Computed values

* copper atom replacing selenium in a free-standing 2H-WSe2 monolayer: hybrid DFT (HSE06) (remark: not checked against measurements) formation energy when neutral (from fcc Cu and solid Se) 3.51 eV
* single Ru atom adsorbed on a suspended 2H-MoSe2 monolayer: hybrid DFT (HSE06) (remark: the same atoms are lower as another defect; a hybrid suits the metal reservoir poorly; not checked against measurements) E_form of the neutral defect relative to bulk hcp Ru 3.67 eV
* substitutional S at the W site in a freestanding 2H-WS2 monolayer under a compressive biaxial strain of 2%: hybrid DFT (HSE06) (remark: not checked against measurements) formation energy when neutral (from α-S and bcc W) 7.43 eV, E_form of the neutral defect, W-rich 8.78 eV, E_form of the neutral defect, S-rich 4.73 eV
* substitutional N at the S site in a freestanding 2H-MoS2 monolayer under a compressive biaxial strain of 2%: r2SCAN+rVV10 (remark: not checked against measurements) neutral formation energy from N2 gas and α-S 1.75 eV
* substitutional Ge on the B site (Ge_B) in freestanding monolayer h-BN: r2SCAN+rVV10 (remark: depends on the cell's size; a lower bound, as the guest's own compounds aren't counted; not checked against measurements) formation energy in charge state 0, B-rich conditions, with Ge in equilibrium with diamond-structure Ge 4.77 eV, formation energy in charge state 0, N-rich conditions, with Ge in equilibrium with diamond-structure Ge 2.08 eV
* B-for-Sn substitution in a freestanding 1T-phase SnS2 monolayer: rev-vdW-DF2 (remark: a lower bound, as the guest's own compounds aren't counted; not checked against measurements) neutral-state formation energy at Sn-rich chemical potentials, with alpha-phase boron as the B source 1.85 eV, neutral-state formation energy at S-rich chemical potentials, with alpha-phase boron as the B source 0.74 eV